Computed values

At the RPBE on rescaled r2SCAN geometries level, carbon trapped by the nitrogen vacancy in V2N in P-31m (most stable of the nonequivalent N vacancy sites, C neighboring 6 V) (remark: not checked against measurements; the lowest interstitial has a host atom off its site, which may take a high barrier to reach; in the undisturbed crystal it would dissolve less, bind to vacancies more strongly and perhaps move faster) shows a binding energy of interstitial carbon to the vacancy excluding ZPE (positive for attraction) of 1.99 eV and a C–vacancy binding energy (relative to interstitial C, positive for attraction, with r2SCAN ZPE correction) of 1.99 eV.
At the r²SCAN level, amorphous Si3N4 with one added Fe atom (total charge 0, sample mean over the set of cells) (remark: not checked against measurements; a learned potential made the glass; charge or spin leaves the guest in some cells; the guest binds to a flaw of the glass in some cells; an electronic state is unsure; a lower path may be missing) shows a migration energy barrier to a distance of 10 Å, referenced to the lowest site of 2.93 eV.
At the r²SCAN level, amorphous Si2N2O with one added Au atom (q = +1, ensemble mean over amorphous models, lowest-energy site in each) (remark: a learned potential made the glass) shows an atoms-in-molecules (AIM) charge on Au of 0.32 e and a spin moment of the whole cell (N↑ − N↓) of 0.0 μ_B.
According to r2SCAN+rVV10, wz-GaN:Ca,Zr with 8.33% Ca and 8.33% Zr as percentages of all cation sites (Ga40Ca4Zr4N48 SQS (one configuration), (0001) film strained biaxially by -2%, homogeneous +P to -P or reverse switching through the layered hexagonal structure) (remark: this method missed its lab check; real films switch at far lower fields) has an E_c (intrinsic, max. path slope, forward) of 44.0 MV/cm and an intrinsic coercive field for backward switching, from the steepest slope of the energy path of 43.1 MV/cm.
According to LAK on r2SCAN geometries, an O atom (bonded to 3 Ga; 3.83 Å from the defect) at interstitial H (charge -1; as a hydroxyl; nearest metals Ga at 2.6 Å, In at 2.7 Å, Ga at 2.8 Å, Ga at 3.1 Å and Ga at 3.2 Å) in amorphous oxide of In and Ga in the atomic ratio 1:5 (remark: such values missed their lab check; a learned potential made the glass; metals trap two of the electrons, and in HSE06 such forms are almost never as stable as charge +1; includes a lasting rearrangement of the glass) has a ¹⁷O NMR quadrupolar coupling parameter C_Q of 5.01 MHz.
At the r2SCAN+rVV10//rev-vdW-DF2 level, adsorbed CH3CHOH on Ru(0001) with preadsorbed CH2CHCH2 at 2.9 per nm² (simulation cell of 1.02 nm² in the surface plane) (remark: the same calculation in rev-vdW-DF2 missed its lab check on clean surfaces) shows an E_f [CH4(g)/H2O(g)/H2(g) reference] of 1.45 eV and a change in adsorbate binding energy from the clean surface (positive = weakened, negative = strengthened) of 0.21 eV.
According to GGA-PBEsol, wurtzite ZnO with 8.33% Be on the cation sublattice ((0001) thin film, +1% epitaxial strain, one Zn44Be4O48 SQS supercell, lowest unconstrained path found for ferroelectric switching of 48 f.u.) (remark: not checked against measurements) has a polarisation switching barrier of 53.3 meV per formula unit.
According to G0W0@ωB97X-D3(BJ)//ωB97X-D3(BJ), gaseous Ru(PhEt)(cod) (name: (1,5-cyclooctadiene)(ethylbenzene)ruthenium) (remark: not checked against measurements) has an ionization energy of occupied level 13, counted from the highest, degenerate levels grouped of 13.5 eV, an ionization energy of occupied level 14, counted from the highest, degenerate levels grouped of 13.8 eV, an ionization energy of occupied level 15, counted from the highest, degenerate levels grouped of 14.4 eV, an ionization energy of occupied level 16, counted from the highest, degenerate levels grouped of 14.9 eV, an ionization energy of occupied level 17, counted from the highest, degenerate levels grouped of 14.9 eV and an ionization energy of occupied level 18, counted from the highest, degenerate levels grouped of 15.3 eV.
At the HSE06 ΔSCF level, an added F atom (bonded to 2 Zn at 2.07 to 2.13 Å with an angle of 142°; 4.1 Å into the amorphous InGaZnO4 from the interface) at C on O's site with added F (charge +5; 4.4 Å into the amorphous InGaZnO4 from the interface) in a stack of SiO2 on InGaZnO4 (both amorphous, model 2) (remark: atoms' shifts narrowly missed their lab check; one small model of the interface; includes a wider rearrangement of the stack; an unsure alignment; atoms move off their sites) shows a F 1s core-electron binding energy (CEBE) relative to E_v of amorphous InGaZnO4, after one-point calibration to experiment of 682.47 eV.
According to GGA-PBEsol, the band of the bend of CH bonded to two C, Ir and Pt (mixed with the rock of CH2 bonded to C and Ir; the 5th highest in wavenumber of 5 such; 3 modes per cell) at the reacting site after the step Pt(MeCp)Me3 → C9H15Pt* + H* (Pt(MeCp)Me3 dissociates at a C-H bond of the ring's methyl) on adsorbate-free Ir(111) (lateral cell size 1.0 nm²) (remark: not checked against measurements; the product may have lower forms) has an infrared intensity I_⊥ (per cell, field perpendicular to the surface plane) of 19 km/mol.
At the RPBE//r2SCAN+rVV10 level, the reaction PH3(g) → PH2* + H* (dissociative adsorption; PH2 goes to the In rest atom and H to the In adatom) at an adatom and the nearest rest atom (bare In and bare In) on clean (2×2)-reconstructed InN(0001) with indium adatoms (1.30 nm² slab cell) (remark: r2SCAN+rVV10 missed its lab check on barriers; its electronic state is in doubt) shows a transition-state energy relative to the separated reactants of 0.44 eV and a reverse activation energy of 1.03 eV.
According to HSE, interstitial O near the interface of Al2O3 on As-terminated In0.5Ga0.5As(001) (0.2 Å into the In0.5Ga0.5As from interface 1, the upper As-terminated (001) face of In0.5Ga0.5As against Al2O3, bonded to 1 Al + 1 As at charge +2, bonded to 1 Al + 1 As at charge 0) (remark: one site in one model) has a net spin moment of the cell at charge 0 of 0.00 μ_B, a nearest-neighbour distance of the O atom (O–Al), q = 0 of 1.714 Å and an intrinsic atomic orbital charge, O atom, q = 0 of -0.87 e.